DFT results

crystal  symmetry  case  method  remark  result
elementary step CHCHCHCHC* → CHCHCH* + CHC* on IrAl(110) with mixed Al/Ir termination  -  -  harmonic transition-state theory on rev-vdW-DF2  this method missed its lab check on barriers  log10(kf/s⁻¹) at 200 °C 3.8; log10(kf/s⁻¹) at 300 °C 5.6; log10(kf/s⁻¹) at 400 °C 6.9; lg(k_rev/s⁻¹) at 300 °C, site-normalised, unit coverages 3.5
V2IrB2  Pnnm  r2SCAN structure, axes c < a < b  r2SCAN  -  ballistic conductance per unit area across the (111) plane 0.634 ×10¹⁵ S/m²
gas-phase dissociative electron attachment e⁻ + SiH3CH2SiH2Me → SiH3CH2SiH2 + CH3⁻  -  parent molecule: 1,3-disilabutane  B2GP-PLYP-D3(BJ)//ωB97X-D3(BJ)  not checked against measurements  thermodynamic energy threshold E_thr at 0 K 3.75 eV
(31-43) TB in WC (WC type)  -  -  r2SCAN  not checked against measurements  GB energy 3.617 J/m^2; excess volume per unit area 0.24 Å